Computed values

Formula, Symmetry, Case, Theory, Remark, Mean electron effective mass [m_e]
HgKRbO₂, "Cmcm, orthorhombic", -, DFT (PBEsol), -, 0.79
LiNa₃C₂O₆, "Cm, monoclinic", -, DFT (PBE), -, 0.68
scandium orthoaluminate, "R3c, rhombohedral", -, DFT (LDA), doubtful, 2.76
Na3As-type trisodium antimonide, -, -, WC, -, 0.07
Bi₃Tl₂KS₆, "C2/m, monoclinic", -, DFT (r2SCAN), -, 0.23
Cd₂As₃P, "C2, monoclinic", -, DFT (r2SCAN), -, 0.25
Ga₅P₄Sb, "I4̄m2, tetragonal", -, DFT (LDA), -, 0.14
Ti₂HfSi₃C₆, "P31m, trigonal", -, DFT (PBE), doubtful, 0.34
Pb₂HfSi₃N₈, "C2, monoclinic", -, DFT (PBE), doubtful: the gap is so narrow that the bands may be inverted, 0.19
Sn₃ZnO₄, "I4mm, tetragonal", -, r2SCAN+D3(BJ), -, 0.33
gadolinium orthoaluminate, "C2/m, monoclinic", -, DFT (PBEsol), -, 0.90
In₂GaScO₆, "R3, rhombohedral", -, DFT (r2SCAN), -, 0.31
NbZrHfAlO₈, "I4̄, tetragonal", -, DFT (PBEsol), -, 1.33
YScInN3, I4mm, -, DFT (r2SCAN), doubtful, 0.34
HfSn2S6, C2/m, -, PBE+D3(BJ), -, 0.71
SnZrSi₂O₈, "Immm, orthorhombic", -, RPBE, -, 0.31
Zn₅CdS₃O₃, "P3m1, trigonal", -, DFT (r2SCAN), -, 0.15
AlInS₃, "R3c, rhombohedral", -, DFT (LDA), -, 0.12
BiSbSe₂Te, "R3m, rhombohedral", -, DFT (LDA), doubtful: the gap is so narrow that the bands may be inverted, 0.11
GaInS₂, "R3m, rhombohedral", "two-dimensional (2D) nanosheet, layer count 2", PBE+D3(BJ), -, 0.21
Fe2TeS3, Pm, -, DFT (r2SCAN), doubtful, 1.01
Ga₃In₄AlN₈, "P4̄, tetragonal", -, DFT (PBE), -, 0.07
CdSr₂Si₂O₇, "P4̄2₁m, tetragonal", -, DFT (PBEsol), -, 0.44
AlIn5WO12, P1, -, DFT (r2SCAN), -, 0.30